With r²SCAN, we obtain for Mo-site Ag at the symmetric tilt grain boundary with (112) boundary plane and [1-10] tilt axis in C11b MoSi2 (solute at the most compressed Mo site of the GB, 1 atom per 0.82 nm²) (remark: not checked against measurements) a segregation energy from a substitutional site in bulk MoSi2 (negative if bound) of -0.68 eV.